Calculated properties

Task: estimate the r²SCAN+SOC result for Ba2AgAuAs2 (P-6m2).
Answer: volume 27.6 Å³/atom